Relaxed structures from a DFT study of these cases:
- N on Si's site with added H near the interface of Si4O5N2 on Si(001)
- N on Si's site near the interface of Si4O5N2 on Si(001)

They can include metastable forms and reference structures, such as a clean host or a free molecule. Learned potentials proposed many of the starting structures, and made any amorphous part.

A periodic cell (H7N23O54Si153, charge +1, net moment 1 μB), relaxed in r2SCAN:
237
Lattice="11.5491 0 0 0 11.5491 0 -0.5436 -0.5228 28.8671" pbc="T T T"
O 10.914 7.301 0.168
O 0.395 11.38 0.321
O 3.305 11.35 0.338
Si 10.3 11.446 0.512
Si 2.195 3.574 0.648
Si 9.3 3.867 0.567
O 5.148 6.042 0.599
Si 4.949 11.271 0.625
Si 4.574 7.554 0.656
Si 5.195 3.299 0.822
Si 9.47 7.465 1.003
Si 2.272 7.608 1.011
Si 1.848 11.376 1.133
Si 9.567 1.833 1.832
O 5.546 8.087 1.854
Si 5.469 5.25 2.039
Si 1.792 5.546 2.019
Si 9.553 9.595 1.966
Si 5.49 1.48 2.141
Si 1.84 1.856 2.241
Si 9.379 5.537 2.234
Si 5.534 9.682 2.288
Si 1.818 9.44 2.38
Si 7.58 1.773 3.279
Si 11.364 1.907 3.433
Si 7.387 5.63 3.42
Si 11.405 5.585 3.431
Si 7.614 9.675 3.393
Si 3.646 5.584 3.506
Si 11.341 9.478 3.52
Si 3.701 1.761 3.634
Si 3.688 9.59 3.741
Si 7.493 7.627 4.713
Si 11.352 -0.069 4.777
Si 7.6 -0.029 4.804
Si 7.474 3.704 4.775
Si 11.357 7.518 4.822
Si 3.695 3.722 4.931
Si 11.395 3.755 4.897
Si 3.696 7.535 4.875
Si 3.641 -0.07 5.042
Si 9.404 7.539 6.14
Si 1.662 -0.052 6.231
Si 9.477 -0.1 6.203
Si 5.671 -0.05 6.183
Si 9.412 3.714 6.173
Si 1.743 7.562 6.197
Si 5.628 7.585 6.196
Si 1.774 3.757 6.294
Si 5.603 3.755 6.276
Si 9.409 5.636 7.543
Si 1.683 9.524 7.498
Si 5.661 9.547 7.494
Si 9.446 9.473 7.522
Si 1.717 1.822 7.62
Si 5.627 1.812 7.596
Si 9.452 1.8 7.575
Si 1.771 5.717 7.679
Si 5.588 5.723 7.666
Si 3.671 9.816 8.661
Si 3.678 1.83 8.907
Si 7.534 1.757 8.947
Si 11.334 5.621 8.934
Si 7.528 9.488 8.912
Si 11.369 9.483 8.909
Si 11.36 1.778 8.964
Si 7.531 5.619 8.958
Si 3.667 5.758 9.171
H 3.59 8.058 9.93
Si -0.177 -0.169 10.313
Si 7.521 -0.168 10.319
Si 3.659 -0.083 10.287
Si -0.181 3.684 10.307
Si 3.678 3.696 10.326
Si 7.516 3.668 10.287
Si -0.103 7.565 10.26
Si 7.433 7.56 10.265
N 3.629 7.205 10.543
Si 5.349 7.476 11.542
Si 9.431 3.623 11.626
Si 1.938 7.411 11.589
Si 9.451 7.593 11.612
Si 1.766 -0.208 11.675
Si 5.559 -0.202 11.652
Si 9.452 -0.173 11.681
Si 1.754 3.59 11.663
Si 5.606 3.611 11.658
Si 9.473 5.604 12.828
Si 5.504 5.604 12.877
Si 5.562 1.69 13.039
Si 1.78 5.513 12.98
Si 1.877 9.376 13.004
Si 5.526 9.424 13.031
Si 1.741 1.692 13.081
Si 9.44 1.736 13.06
Si 9.444 9.463 13.058
Si 7.51 5.779 14.03
Si -0.221 5.428 14.237
Si -0.124 9.352 14.334
Si -0.191 1.666 14.447
Si 7.48 1.699 14.388
Si 3.686 5.611 14.356
Si 3.67 1.767 14.452
Si 3.705 9.421 14.536
Si 7.517 9.564 14.456
Si 7.311 3.848 15.269
Si -0.128 7.337 15.527
Si 7.515 7.526 15.595
Si 3.733 -0.142 15.827
Si -0.268 3.586 15.82
Si 3.603 3.75 15.783
Si -0.163 11.247 15.779
Si 3.724 7.438 15.886
Si 7.607 -0.063 16.031
Si 9.058 3.84 16.732
Si 5.617 4.416 16.807
Si 9.48 7.062 16.778
Si 1.673 6.851 16.94
Si 1.743 0.128 17.031
H 1.72 1.628 17.02
Si 5.77 6.77 16.959
Si 1.687 4.341 17.076
Si 5.58 -0.079 17.315
N 9.283 5.403 17.406
Si 9.689 -0.096 17.455
O 8.299 2.721 17.742
O 1.359 7.822 18.232
O 5.364 10.074 18.211
O 6.055 3.924 18.343
N 5.649 1.313 18.419
N 9.769 7.604 18.413
O 10.255 1.074 18.495
O 6.279 6.944 18.509
O 9.465 10.194 18.45
Si 6.908 2.561 18.595
O 1.954 3.676 18.555
Si 9.695 5.976 18.95
Si 1.842 -0.088 19.372
Si 9.382 8.904 19.427
O 11.127 5.413 19.46
N 3.56 -0.133 19.609
O 3.411 8.636 19.557
Si 4.425 9.907 19.556
Si 1.802 8.344 19.695
Si 4.538 1.294 19.791
N 1.039 1.451 19.948
Si 7.13 7.032 19.894
Si 10.859 1.288 20.015
Si 1.912 3.005 20.038
N 7.793 8.634 20.013
O 7.422 2.28 20.091
N 8.479 5.896 20.125
N 1.184 9.96 20.065
N 3.479 2.496 20.565
O 1.355 7.068 20.678
O 7.557 -0.331 20.791
Si 0.437 5.672 20.823
O 10.369 8.995 20.764
O 5.408 9.676 20.816
O 10.585 -0.04 20.885
O 10.141 2.472 20.87
H 6.132 6.804 20.938
O 1.313 4.261 20.979
Si 7.014 9.718 21.069
Si 7.056 1.157 21.227
Si -0.112 10.171 21.186
N 5.375 1.143 21.336
Si 9.009 5.626 21.737
N 10.743 5.858 22.033
H 2.917 0.495 22.09
Si 3.888 1.593 22.075
Si 9.261 2.649 22.25
O 8.627 4.131 22.218
O 8.008 1.624 22.445
O 8.089 6.676 22.561
O 7.326 9.258 22.603
O 0.526 10.379 22.673
Si 7.23 7.808 23.324
O 5.64 7.431 23.373
O 10.19 2.435 23.545
O 3.953 2.042 23.641
H 1.244 4.724 23.747
Si 10.956 6.165 23.722
O 10.792 7.751 24.074
Si 1.008 10.894 24.165
H 7.071 4.382 24.348
N 0.859 5.471 24.311
O 3.229 8.104 24.341
O 2.518 -0.067 24.37
O 9.643 5.535 24.462
O 0.062 0.561 24.639
Si 4.707 7.524 24.693
Si 3.584 1.042 24.916
Si 10.493 1.677 24.938
N 7.837 7.753 24.926
N 0.878 9.488 25.127
N 7.107 4.96 25.177
Si 8.385 6.089 25.325
Si 10.904 8.762 25.347
O 4.919 0.28 25.425
O 4.598 6.041 25.383
O 9.791 9.926 25.449
Si 2.198 8.511 25.548
O 9.212 0.937 25.602
N 5.381 8.634 25.826
O 11 2.804 25.97
Si 1.35 5.56 25.966
Si 7.063 8.844 26.037
N 7.277 10.567 26.032
O 3.033 1.959 26.132
Si 5.731 5.158 26.172
O 1.814 7.086 26.222
Si 8.904 11.034 26.25
O 2.475 4.477 26.394
Si 5.937 -0.065 26.657
O 10.883 7.922 26.725
O 2.958 9.39 26.663
N 5.096 3.684 26.797
Si 3.403 3.296 27.009
N 0.007 5.267 27.014
N 8.87 6.162 26.951
Si 4.455 9.119 27.175
O 6.495 1.314 27.308
Si -0.397 3.627 27.344
O 6.291 6.046 27.425
Si 10.46 6.52 27.429
O 7.458 8.394 27.556
O 9.225 -0.504 27.849
Si 6.081 2.768 27.927
Si 7.625 6.808 27.949
N 5.099 10.558 27.887
O 0.717 2.838 28.201
O 4.386 7.912 28.233
O 9.889 3.609 28.321
O 7.428 3.468 28.488
H 1.204 7.333 28.527
N 3.189 2.999 28.73

A periodic cell (H7N23O54Si153, charge +1, net moment 1 μB), relaxed in r2SCAN:
237
Lattice="11.5491 0 0 0 11.5491 0 -0.5436 -0.5228 28.8671" pbc="T T T"
O 10.906 7.275 0.178
O 0.381 11.34 0.319
O 3.294 11.309 0.335
Si 10.287 11.411 0.515
Si 9.295 3.822 0.592
O 5.143 6.002 0.6
Si 4.937 11.233 0.628
Si 2.192 3.534 0.655
Si 4.567 7.514 0.655
Si 5.189 3.258 0.83
Si 9.46 7.428 1.011
Si 2.265 7.564 1.013
Si 1.836 11.332 1.129
Si 9.551 1.766 1.867
O 5.539 8.048 1.853
Si 5.46 5.21 2.041
Si 1.782 5.502 2.021
Si 9.537 9.564 1.966
Si 5.472 1.434 2.149
Si 1.83 1.806 2.245
Si 9.367 5.496 2.244
Si 5.52 9.642 2.289
Si 1.805 9.397 2.377
Si 7.547 1.693 3.315
Si 11.397 5.526 3.434
Si 7.374 5.577 3.426
Si 7.599 9.632 3.395
Si 11.366 1.822 3.458
Si 3.635 5.534 3.507
Si 11.326 9.434 3.514
Si 3.686 1.699 3.646
Si 3.673 9.541 3.739
Si 7.482 7.586 4.699
Si 7.459 3.641 4.775
Si 11.33 7.474 4.8
Si 11.373 11.395 4.831
Si 3.681 3.665 4.925
Si 11.378 3.682 4.889
Si 3.68 7.487 4.87
Si 7.544 11.433 4.861
Si 3.624 11.415 5.062
Si 9.386 7.511 6.129
Si 9.398 3.673 6.169
Si 1.707 7.5 6.167
Si 5.624 7.523 6.175
Si 9.46 11.42 6.204
Si 1.754 3.651 6.275
Si 5.589 3.665 6.269
Si 1.694 11.365 6.319
Si 5.601 11.364 6.28
Si 9.387 5.607 7.524
Si 9.419 9.455 7.505
Si 1.727 1.736 7.641
Si 5.611 1.733 7.612
Si 9.444 1.771 7.581
Si 1.703 5.631 7.589
Si 5.58 5.653 7.608
Si 1.717 9.367 7.602
Si 5.56 9.38 7.617
Si 3.683 1.684 8.942
Si 7.512 5.612 8.935
Si 11.309 5.61 8.915
Si 7.516 9.477 8.905
Si 11.326 9.471 8.897
Si 7.528 1.745 8.954
Si 11.356 1.76 8.968
Si 3.599 5.783 8.993
Si 3.62 9.168 9.033
N 3.555 7.428 10.086
Si -0.169 7.572 10.236
Si 7.428 7.568 10.239
Si -0.167 -0.18 10.315
Si 7.532 -0.175 10.327
Si -0.189 3.685 10.294
Si 3.664 3.691 10.266
Si 7.503 3.677 10.276
Si 3.684 11.237 10.327
Si 5.157 7.45 11.146
Si 1.943 7.512 11.415
Si 1.76 3.628 11.632
Si 9.422 3.65 11.614
Si 5.578 3.699 11.628
Si 9.418 7.613 11.627
Si 1.78 -0.186 11.685
Si 9.467 -0.155 11.686
Si 5.599 -0.135 11.697
H 4.882 8.754 11.835
Si 9.453 5.63 12.827
Si 5.431 5.751 12.761
Si 1.802 5.608 12.874
Si 5.569 1.793 13.031
Si 1.938 9.401 12.976
Si 1.757 1.739 13.063
Si 9.448 1.77 13.051
Si 9.493 9.5 13.078
Si 5.739 9.776 13.365
Si 7.45 5.881 13.958
Si -0.198 5.493 14.185
Si 3.67 5.699 14.307
Si -0.057 9.381 14.327
Si -0.174 1.705 14.429
Si 3.679 1.827 14.444
Si 7.494 1.775 14.387
Si 3.746 9.487 14.567
Si 7.692 9.707 14.629
Si 7.301 3.947 15.229
Si -0.102 7.374 15.517
Si 7.537 7.583 15.589
Si 3.61 3.832 15.744
Si -0.146 -0.26 15.774
Si 3.737 -0.068 15.843
Si -0.249 3.644 15.78
Si 3.742 7.492 15.885
Si 7.68 0.07 16.106
Si 9.065 3.908 16.694
Si 5.626 4.48 16.791
Si 9.501 7.101 16.764
Si 1.691 6.895 16.94
Si 1.745 0.201 17.041
H 1.692 1.698 17.031
Si 5.792 6.828 16.953
Si 1.701 4.389 17.067
Si 5.604 -0.017 17.318
N 9.314 5.448 17.399
Si 9.719 -0.014 17.482
O 8.302 2.792 17.705
O 1.372 7.867 18.23
O 5.39 10.132 18.208
O 6.063 3.979 18.327
N 5.657 1.378 18.415
N 9.779 7.655 18.398
O 10.291 1.147 18.52
O 1.978 3.714 18.543
O 6.296 6.994 18.506
O 9.492 10.259 18.46
Si 6.923 2.62 18.579
Si 9.718 6.027 18.941
Si 1.863 -0.036 19.378
Si 9.398 8.955 19.416
O 11.152 5.473 19.454
O 3.43 8.687 19.542
Si 4.447 9.958 19.55
N 3.582 -0.083 19.605
Si 1.822 8.393 19.691
Si 4.556 1.349 19.787
Si 7.152 7.075 19.888
Si 10.894 1.34 20.041
N 1.07 1.501 19.966
Si 1.938 3.056 20.036
N 7.812 8.678 20.011
O 7.455 2.312 20.066
N 8.501 5.938 20.116
N 1.206 10.007 20.066
N 3.502 2.546 20.572
O 1.375 7.12 20.679
O 7.577 -0.297 20.801
Si 0.458 5.722 20.821
O 10.387 9.035 20.752
O 5.424 9.718 20.813
O 10.616 0.006 20.9
O 10.174 2.52 20.893
H 6.154 6.844 20.932
O 1.339 4.315 20.969
Si 7.029 9.752 21.075
Si 7.078 1.197 21.212
Si -0.093 10.205 21.185
N 5.398 1.19 21.327
Si 9.026 5.659 21.728
N 10.761 5.885 22.031
H 2.942 0.524 22.078
Si 3.909 1.624 22.075
O 8.641 4.167 22.215
Si 9.276 2.687 22.261
O 8.019 1.667 22.437
O 8.104 6.704 22.552
O 7.323 9.274 22.607
O 0.534 10.378 22.679
Si 7.234 7.819 23.324
O 5.646 7.429 23.373
O 10.188 2.452 23.564
O 3.972 2.044 23.65
Si 10.963 6.163 23.727
H 1.231 4.698 23.758
O 10.802 7.745 24.091
Si 1.008 10.892 24.172
H 7.072 4.376 24.34
N 0.857 5.452 24.32
O 3.229 8.085 24.343
O 2.517 -0.063 24.362
O 9.644 5.532 24.456
O 0.055 0.556 24.642
Si 4.71 7.505 24.692
Si 3.587 1.036 24.914
Si 10.483 1.67 24.946
N 7.838 7.745 24.927
N 0.881 9.485 25.135
N 7.11 4.944 25.176
Si 8.385 6.08 25.322
O 4.912 0.26 25.43
O 4.602 6.019 25.376
Si 10.909 8.755 25.363
Si 2.196 8.496 25.548
O 9.792 9.915 25.461
O 9.2 0.922 25.597
N 5.38 8.608 25.833
O 10.984 2.787 25.99
Si 1.345 5.541 25.975
Si 7.061 8.824 26.045
N 7.271 10.546 26.037
O 3.031 1.949 26.131
Si 5.732 5.136 26.171
O 1.804 7.071 26.221
Si 8.896 11.021 26.254
O 2.476 4.466 26.411
Si 5.928 -0.091 26.662
O 10.883 7.911 26.74
O 2.958 9.368 26.666
N 5.097 3.664 26.806
N 8.869 6.146 26.95
Si 3.401 3.278 27.018
N 0.002 5.247 27.026
Si 4.452 9.088 27.18
O 6.487 1.287 27.312
Si -0.403 3.607 27.363
O 6.29 6.022 27.427
Si 10.457 6.504 27.436
O 7.455 8.371 27.564
Si 6.078 2.74 27.935
N 5.095 10.528 27.893
O 9.212 11.037 27.853
Si 7.623 6.784 27.951
O 0.718 2.811 28.204
O 4.374 7.877 28.233
O 9.893 3.577 28.357
O 7.43 3.425 28.502
H 1.2 7.288 28.528
N 3.186 2.964 28.736

A periodic cell (H7N23O54Si153, charge +2), relaxed in r2SCAN:
237
Lattice="11.5491 0 0 0 11.5491 0 -0.5436 -0.5228 28.8671" pbc="T T T"
O 10.935 7.285 0.165
O 3.329 11.333 0.343
O 0.422 11.358 0.312
Si 10.329 11.426 0.506
Si 9.325 3.836 0.57
O 5.17 6.022 0.597
Si 4.973 11.257 0.62
Si 2.21 3.553 0.651
Si 4.597 7.535 0.653
Si 5.203 3.27 0.818
Si 9.493 7.446 0.999
Si 2.294 7.583 1.002
Si 1.87 11.354 1.126
Si 9.608 1.791 1.853
O 5.567 8.066 1.856
Si 5.494 5.224 2.029
Si 1.818 5.524 2.021
Si 9.583 9.581 1.958
Si 5.51 1.457 2.15
Si 1.866 1.828 2.249
Si 9.414 5.51 2.227
Si 5.562 9.662 2.282
Si 1.843 9.414 2.373
Si 7.608 1.72 3.28
Si 11.436 5.549 3.427
Si 7.419 5.591 3.403
Si 7.648 9.656 3.377
Si 11.412 1.85 3.465
Si 3.673 5.553 3.499
Si 11.368 9.457 3.511
Si 3.721 1.722 3.646
Si 3.711 9.566 3.732
Si 7.521 3.653 4.744
Si 7.546 7.606 4.668
Si 7.608 -0.077 4.825
Si 11.386 7.494 4.796
Si 11.424 11.415 4.831
Si 3.721 3.693 4.925
Si 11.434 3.719 4.898
Si 3.731 7.51 4.859
Si 3.665 11.435 5.06
Si 9.441 7.527 6.117
Si 5.694 7.557 6.137
Si 9.508 -0.11 6.193
Si 5.656 3.671 6.228
Si 9.446 3.691 6.159
Si 1.763 7.531 6.166
Si 5.673 11.424 6.228
Si 1.809 3.71 6.3
Si 1.737 11.387 6.33
Si 9.467 5.623 7.516
Si 5.714 5.658 7.529
Si 5.686 9.454 7.529
Si 9.495 9.469 7.489
Si 1.745 1.775 7.633
Si 5.632 1.764 7.601
Si 9.468 1.787 7.569
Si 1.81 5.705 7.64
Si 1.8 9.38 7.619
Si 3.687 1.748 8.932
Si 7.546 1.756 8.937
Si 7.588 5.615 8.924
Si 11.376 5.62 8.929
Si 3.824 5.83 8.95
Si 3.801 9.285 8.939
Si -0.163 9.492 8.911
Si 7.592 9.496 8.888
Si 11.37 1.779 8.959
N 4.047 7.602 9.961
Si 7.515 7.573 10.218
Si 11.295 7.581 10.249
Si -0.178 -0.16 10.315
Si 7.528 -0.165 10.309
Si -0.184 3.692 10.297
Si 7.52 3.678 10.264
Si 3.7 3.757 10.267
Si 3.678 11.296 10.293
H 3.188 7.585 10.537
Si 5.453 7.615 11.364
Si 9.421 3.64 11.614
Si 1.76 3.667 11.622
Si 5.598 3.668 11.626
Si 1.756 -0.171 11.675
Si 5.567 -0.157 11.655
Si 9.446 -0.15 11.68
Si 9.386 7.603 11.662
Si 1.29 7.561 11.972
Si 5.419 5.716 12.75
Si 9.416 5.604 12.844
Si 5.546 1.752 13.016
Si 1.696 5.545 13.019
Si 5.52 9.47 13.002
Si 1.744 1.759 13.051
Si 9.422 1.762 13.056
Si 1.759 9.509 13.129
Si 9.397 9.501 13.073
Si 7.408 5.834 13.982
Si 11.239 5.443 14.289
Si 3.653 5.689 14.316
Si -0.201 1.714 14.428
Si 7.455 1.741 14.379
Si 3.659 1.811 14.436
Si -0.243 9.421 14.443
Si 3.689 9.444 14.53
Si 7.469 9.608 14.471
Si 7.26 3.901 15.242
Si -0.165 7.366 15.551
Si 7.483 7.555 15.579
Si 3.579 3.81 15.742
Si -0.211 -0.213 15.819
Si 3.713 -0.106 15.807
Si 11.244 3.6 15.846
Si 3.704 7.475 15.887
Si 7.573 -0.018 16.031
Si 9.01 3.878 16.718
Si 5.585 4.454 16.801
Si 9.438 7.082 16.788
Si 1.65 6.88 16.945
Si 1.728 0.164 17.033
H 1.728 1.664 17.015
Si 5.753 6.802 16.965
Si 1.669 4.37 17.072
Si 5.549 -0.05 17.315
N 9.244 5.427 17.411
Si 9.641 -0.036 17.491
O 8.245 2.743 17.699
O 1.341 7.856 18.227
O 5.34 10.101 18.201
O 6.018 3.948 18.331
N 5.615 1.342 18.41
N 9.735 7.629 18.413
O 9.441 10.224 18.448
O 10.201 1.122 18.535
O 1.962 3.694 18.538
O 6.273 6.971 18.508
Si 6.872 2.585 18.584
Si 9.673 5.999 18.954
Si 1.826 -0.061 19.375
O 11.114 5.445 19.446
Si 9.359 8.933 19.43
N 3.543 -0.11 19.606
O 3.396 8.659 19.55
Si 4.409 9.931 19.556
Si 1.788 8.372 19.695
Si 4.517 1.318 19.791
N 1.023 1.479 19.94
Si 7.116 7.053 19.904
Si 10.844 1.32 20.043
Si 1.903 3.03 20.029
N 7.775 8.657 20.021
O 7.409 2.296 20.07
N 8.464 5.913 20.13
N 1.167 9.986 20.057
N 3.464 2.519 20.565
O 1.341 7.094 20.67
O 7.544 -0.31 20.794
Si 0.425 5.697 20.814
O 10.355 9.021 20.757
O 5.393 9.702 20.814
O 10.583 -0.014 20.906
O 10.135 2.505 20.894
H 6.111 6.821 20.94
O 1.303 4.288 20.958
Si 6.997 9.742 21.08
Si 7.044 1.181 21.22
Si -0.121 10.189 21.19
N 5.362 1.167 21.327
Si 9.002 5.644 21.742
N 10.739 5.869 22.027
H 2.901 0.521 22.088
Si 3.877 1.614 22.077
O 8.611 4.155 22.231
Si 9.244 2.674 22.269
O 7.987 1.652 22.44
O 8.093 6.705 22.556
O 7.307 9.278 22.612
O 0.532 10.367 22.671
Si 7.229 7.823 23.331
O 5.645 7.428 23.377
O 3.956 2.046 23.646
O 10.169 2.447 23.562
H 1.242 4.715 23.742
Si 10.962 6.166 23.719
O 10.802 7.751 24.072
Si 1.016 10.888 24.162
H 7.075 4.385 24.346
N 0.864 5.465 24.307
O 3.236 8.1 24.346
O 2.525 -0.07 24.366
O 9.648 5.537 24.457
O 0.062 0.556 24.615
Si 4.713 7.518 24.697
Si 3.592 1.036 24.914
Si 10.5 1.672 24.939
N 7.844 7.754 24.93
N 0.887 9.487 25.13
N 7.115 4.957 25.178
Si 8.391 6.089 25.322
Si 10.915 8.758 25.347
O 4.928 0.272 25.421
O 4.605 6.037 25.392
O 9.801 9.921 25.451
O 9.226 0.933 25.616
Si 2.204 8.505 25.551
N 5.39 8.628 25.83
O 11.037 2.787 25.967
Si 1.358 5.549 25.961
Si 7.072 8.838 26.045
N 7.289 10.559 26.035
O 3.045 1.947 26.137
Si 5.74 5.153 26.175
O 1.82 7.076 26.221
Si 8.915 11.027 26.253
O 2.483 4.466 26.396
Si 5.948 -0.072 26.65
O 10.895 7.913 26.724
O 2.963 9.377 26.674
N 5.108 3.677 26.804
N 8.88 6.156 26.95
Si 3.414 3.286 27.006
N 0.017 5.253 27.013
Si 4.464 9.111 27.175
O 6.511 1.305 27.301
Si -0.384 3.612 27.34
O 6.303 6.034 27.433
Si 10.472 6.509 27.423
O 7.466 8.386 27.565
Si 6.092 2.753 27.927
Si 7.638 6.799 27.949
N 5.112 10.552 27.884
O 9.239 11.033 27.853
O 0.718 2.826 28.218
O 4.404 7.908 28.24
O 9.886 3.574 28.298
O 7.43 3.438 28.527
H 1.225 7.304 28.518
N 3.199 2.98 28.731

A periodic cell (H7N23O54Si153, charge +2), relaxed in r2SCAN:
237
Lattice="11.5491 0 0 0 11.5491 0 -0.5436 -0.5228 28.8671" pbc="T T T"
O 10.915 7.297 0.169
O 0.394 11.374 0.324
O 3.307 11.35 0.346
Si 10.3 11.444 0.507
Si 2.195 3.568 0.637
Si 9.297 3.866 0.57
O 5.148 6.034 0.6
Si 4.952 11.266 0.615
Si 4.578 7.548 0.65
Si 5.199 3.294 0.813
Si 9.469 7.461 0.995
Si 2.274 7.601 0.999
Si 1.847 11.371 1.129
Si 9.567 1.821 1.85
O 5.543 8.079 1.858
Si 5.47 5.242 2.035
Si 1.791 5.539 2.013
Si 9.553 9.592 1.965
Si 5.496 1.475 2.137
Si 1.836 1.852 2.24
Si 9.376 5.537 2.236
Si 5.534 9.675 2.282
Si 1.818 9.427 2.373
Si 7.571 1.769 3.291
Si 11.374 1.899 3.447
Si 7.386 5.624 3.418
Si 11.405 5.578 3.423
Si 7.613 9.667 3.39
Si 3.643 5.574 3.498
Si 11.343 9.469 3.515
Si 3.704 1.764 3.621
Si 3.685 9.579 3.731
Si 7.495 7.624 4.71
Si 7.601 -0.047 4.816
Si 7.476 3.702 4.777
Si 11.352 7.508 4.817
Si 11.356 11.458 4.791
Si 3.693 3.716 4.933
Si 11.392 3.753 4.9
Si 3.695 7.523 4.865
Si 3.642 -0.08 5.025
Si 9.402 7.536 6.139
Si 9.478 -0.103 6.21
Si 1.686 -0.044 6.24
Si 5.654 -0.041 6.188
Si 9.41 3.715 6.175
Si 1.744 7.546 6.183
Si 5.625 7.573 6.183
Si 1.772 3.761 6.292
Si 5.603 3.76 6.273
Si 9.407 5.635 7.544
Si 1.678 9.487 7.51
Si 5.664 9.519 7.501
Si 9.445 9.47 7.519
Si 1.713 1.826 7.626
Si 5.629 1.818 7.598
Si 9.452 1.802 7.576
Si 1.765 5.714 7.681
Si 5.591 5.722 7.667
Si 3.668 9.923 8.591
Si 3.677 1.85 8.895
Si 7.536 1.764 8.949
Si 11.329 5.625 8.935
Si 7.536 9.495 8.923
Si 11.356 9.492 8.92
Si 11.353 1.783 8.969
Si 7.531 5.622 8.959
Si 3.666 5.764 9.16
H 3.574 8.063 9.915
Si -0.18 -0.16 10.317
Si 7.523 -0.159 10.32
Si 3.657 -0.075 10.297
Si -0.181 3.69 10.309
Si 3.678 3.705 10.332
Si 7.515 3.673 10.29
Si -0.109 7.567 10.259
Si 7.435 7.562 10.265
N 3.626 7.227 10.524
Si 5.352 7.489 11.542
Si 9.43 3.628 11.628
Si 1.931 7.422 11.591
Si 9.449 7.599 11.612
Si 1.755 -0.203 11.682
Si 5.568 -0.196 11.658
Si 9.45 -0.17 11.689
Si 1.751 3.599 11.666
Si 5.606 3.619 11.662
Si 9.472 5.609 12.829
Si 5.499 5.614 12.876
Si 5.558 1.699 13.043
Si 1.778 5.521 12.983
Si 1.877 9.381 13.01
Si 5.527 9.431 13.038
Si 1.742 1.701 13.084
Si 9.439 1.742 13.062
Si 9.443 9.465 13.062
Si 7.508 5.791 14.029
Si -0.222 5.433 14.239
Si -0.125 9.356 14.339
Si 7.479 1.703 14.391
Si 3.684 5.62 14.359
Si -0.192 1.669 14.45
Si 3.668 1.771 14.459
Si 3.705 9.426 14.542
Si 7.518 9.572 14.462
Si 7.306 3.856 15.265
Si -0.127 7.34 15.529
Si 7.514 7.533 15.599
Si 3.731 -0.138 15.832
Si -0.27 3.591 15.821
Si 3.603 3.757 15.783
Si -0.163 11.25 15.781
Si 3.724 7.442 15.891
Si 7.607 -0.057 16.035
Si 9.056 3.845 16.732
Si 5.617 4.421 16.81
Si 9.48 7.066 16.783
Si 1.671 6.857 16.946
Si 1.741 0.13 17.037
H 1.716 1.63 17.016
Si 5.771 6.775 16.964
Si 1.686 4.346 17.081
Si 5.58 -0.077 17.32
N 9.284 5.406 17.405
Si 9.689 -0.092 17.461
O 8.295 2.721 17.732
O 1.356 7.829 18.233
O 5.364 10.074 18.209
O 6.057 3.926 18.341
N 5.648 1.317 18.417
N 9.769 7.606 18.414
O 9.462 10.195 18.448
O 10.256 1.079 18.494
O 6.282 6.946 18.51
Si 6.908 2.562 18.595
O 1.956 3.674 18.553
Si 9.696 5.977 18.952
Si 1.844 -0.086 19.381
Si 9.381 8.906 19.43
O 11.13 5.415 19.457
N 3.563 -0.132 19.607
O 3.411 8.637 19.554
Si 4.427 9.907 19.557
Si 1.803 8.347 19.699
Si 4.539 1.296 19.792
N 1.041 1.452 19.948
Si 7.131 7.032 19.898
Si 10.861 1.291 20.017
Si 1.914 3.006 20.04
N 7.793 8.634 20.015
O 7.428 2.277 20.087
N 8.48 5.895 20.125
N 1.186 9.962 20.07
N 3.48 2.498 20.565
O 1.356 7.069 20.677
O 7.558 -0.331 20.791
Si 0.439 5.673 20.822
O 10.37 8.997 20.763
O 5.409 9.676 20.817
O 10.585 -0.039 20.882
O 10.143 2.476 20.868
H 6.13 6.802 20.939
O 1.315 4.263 20.976
Si 7.015 9.719 21.072
Si 7.06 1.156 21.227
Si -0.113 10.173 21.189
N 5.378 1.146 21.335
Si 9.011 5.624 21.737
N 10.745 5.858 22.032
H 2.921 0.497 22.09
Si 3.89 1.596 22.075
Si 9.263 2.649 22.249
O 8.629 4.131 22.22
O 8.011 1.624 22.445
O 8.092 6.674 22.561
O 7.326 9.257 22.605
O 0.52 10.38 22.677
Si 7.232 7.805 23.323
O 5.642 7.428 23.372
O 10.195 2.429 23.542
O 3.955 2.042 23.643
H 1.259 4.732 23.744
Si 10.958 6.163 23.721
O 10.791 7.748 24.074
Si 1.008 10.893 24.168
H 7.073 4.377 24.347
N 0.861 5.469 24.314
O 3.228 8.101 24.343
O 2.519 -0.071 24.369
O 9.648 5.53 24.465
O 0.065 0.559 24.651
Si 4.707 7.52 24.689
Si 3.583 1.038 24.912
Si 10.491 1.674 24.936
N 7.838 7.747 24.927
N 0.878 9.486 25.13
N 7.109 4.953 25.177
Si 8.386 6.084 25.321
Si 10.905 8.758 25.346
O 4.919 0.276 25.424
O 4.598 6.038 25.383
Si 2.197 8.507 25.549
O 9.791 9.921 25.453
O 9.209 0.934 25.599
N 5.382 8.63 25.824
O 10.986 2.803 25.972
Si 1.35 5.557 25.966
Si 7.065 8.839 26.034
N 7.278 10.562 26.032
O 3.034 1.952 26.132
Si 5.731 5.155 26.167
O 1.815 7.082 26.228
Si 8.903 11.032 26.246
O 2.475 4.474 26.399
Si 5.939 -0.069 26.65
O 10.883 7.919 26.727
O 2.956 9.383 26.669
N 5.097 3.68 26.795
Si 3.404 3.29 27.001
N 0.008 5.263 27.018
N 8.869 6.155 26.952
Si 4.457 9.115 27.169
O 6.499 1.307 27.307
Si -0.398 3.624 27.342
O 6.288 6.038 27.427
Si 10.459 6.516 27.426
O 7.457 8.39 27.557
O 9.221 -0.499 27.85
Si 6.084 2.763 27.916
Si 7.623 6.803 27.942
N 5.099 10.556 27.884
O 0.72 2.83 28.194
O 4.394 7.914 28.238
O 9.9 3.599 28.341
O 7.429 3.458 28.491
H 1.204 7.325 28.516
N 3.191 2.991 28.729
